{"compound": "HfO2 (amorphous)", "system": "one N2 molecule, at one cell's lowest site, centred 2.18 Å from the nearest atom of the undisturbed glass, closest contact N to O 2.34 Å", "method": "rev-vdW-DF2 on r²SCAN+rVV10 geometries", "remark": "not checked against measurements; a learned potential made the glass; for the intact gas, which may also react with the glass", "solution energy E_sol (gas-phase reference, negative = bound) [eV]": 1.47}
{"compound": "additional ruthenium atom in an a-C:H matrix with 36 atomic percent hydrogen", "system": "charge -1, Fermi level at mid-gap, mean over cells' lowest sites", "method": "r²SCAN+rVV10 on r²SCAN geometries", "remark": "not checked against measurements; the glass is a bond-switching model; the glass settled further in some cells", "insertion energy relative to bulk Ru [eV]": 3.36, "incorporation energy relative to an isolated Ru atom [eV]": -3.31}
{"compound": "hydrogenated amorphous carbon (a-C:H) with 36% H (modelled as C96H54)", "system": "one CH4 molecule, at one cell's lowest site, centred 2.79 Å from the nearest atom of the undisturbed glass, closest contact H to H 2.20 Å", "method": "PBE0-D3(BJ) on r²SCAN+rVV10 geometries", "remark": "not checked against measurements; the glass is a bond-switching model", "solution energy E_sol (gas-phase reference, negative = bound) [eV]": -0.36}
{"compound": "a-SiBCN (8 at.% H, Si28B24N54C8H10 supercell)", "system": "one NH3 molecule, at one cell's lowest site, centred 2.45 Å from the nearest atom of the undisturbed glass, closest contact H to N 1.75 Å", "method": "PBE0-D3(BJ) on r²SCAN+rVV10 geometries", "remark": "not checked against measurements; the glass is a bond-switching model; for the intact gas, which may also react with the glass", "solution energy E_sol (gas-phase reference, negative = bound) [eV]": -1.94}
{"compound": "NbN", "space_group": "P-6m2", "system": "interstitial Si", "method": "optB86b-vdW on r²SCAN geometries", "remark": "not checked against measurements", "E_sol(Si) vs. bulk Si [eV]": 8.20}
{"compound": "Al3Sc", "space_group": "Pm-3m", "system": "interstitial I, most stable site, I takes a site of Al and pushes that atom out, I next to 10 Al and 4 Sc, host Al displaced off the lattice sites, I taken from I2 gas", "method": "r²SCAN+rVV10 on rescaled r²SCAN geometries", "remark": "not checked against measurements; the small cell strains the interstitial, raising its energy", "E_sol (no ZPE) [eV]": 5.35, "dissolution energy with r2SCAN zero-point correction [eV]": 5.37}
{"compound": "low-density non-crystalline SiO2", "system": "one Xe atom, at one cell's lowest site, centred 3.72 Å from the nearest atom of the undisturbed glass, closest contact Xe to O 3.74 Å", "method": "PBE0-D3(BJ) on r²SCAN+rVV10 geometries", "remark": "not checked against measurements; the glass is a bond-switching model", "solution energy E_sol (gas-phase reference, negative = bound) [eV]": -0.40}
{"compound": "fluorosilicate glass (SiOF) with 7% F (modelled as Si36F8O68)", "system": "one triplet O2 molecule, at one cell's lowest site, centred 3.15 Å from the nearest atom of the undisturbed glass, closest contact O to O 3.05 Å", "method": "r²SCAN+rVV10", "remark": "not checked against measurements; the glass is a bond-switching model; the search can miss sites where the gas takes an electron or reacts", "solution energy E_sol (gas-phase reference, negative = bound) [eV]": -0.31, "change in zero-point energy on dissolution [eV]": 0.02}
{"compound": "WN", "space_group": "Pm-3m", "system": "silicon dopant on a nitrogen site, rich limits set by the pure elements or spontaneous vacancies, ignoring other compounds", "method": "RPBE on r²SCAN geometries", "remark": "not checked against measurements", "dissolution energy of Si from bulk Si (W-rich) [eV]": 1.79, "dissolution energy of Si from bulk Si (N-rich) [eV]": 2.26}
{"compound": "WSi2", "space_group": "I4/mmm", "system": "B trapped at a vacancy of W, B next to 4 Si and 3 W, including the vacancy's formation, B taken from α-rhombohedral B, removed W referred to the pure element", "method": "r²SCAN+rVV10 on rescaled r²SCAN geometries", "remark": "not checked against measurements; vacancy energies converge slowly with the cell's size in this crystal", "E_sol (no ZPE) [eV]": 5.27}
{"compound": "TiN", "space_group": "Fm-3m", "system": "Ta on Ti's site, rich limits set by the pure elements or spontaneous vacancies, ignoring other compounds", "method": "optB86b-vdW on r²SCAN geometries", "remark": "not checked against measurements", "dissolution energy of Ta from bulk Ta (Ti-rich) [eV]": 0.61, "dissolution energy of Ta from bulk Ta (N-rich) [eV]": -1.91}
{"compound": "ZrN", "space_group": "Fm-3m", "system": "aluminum interstitial defect", "method": "optB86b-vdW on r²SCAN geometries", "remark": "not checked against measurements", "E_sol(Al) vs. bulk Al [eV]": 8.03}